First-principles data

With r2SCAN+rVV10, we obtain for zircon-type ScAsO4 (I41/amd) a magnetic moment per atom of 0.00 Bohr magnetons per atom.
With r2SCANh, we obtain for Bi1 La3 O7 (No. 63) a magnetic moment per atom of 0.00 Bohr magnetons per atom.
Calculations on ordered PbZr0.5Ti0.5O3 (No. 225) with r2SCAN meta-GGA yield a magnetic moment per atom of 0.00 Bohr magnetons per atom.
With r2SCAN meta-GGA, we obtain for Fe6 Ga6 Ho1 (No. 71) (remark: 4f moments left out) a magnetic moment per atom of 1.01 Bohr magnetons per atom.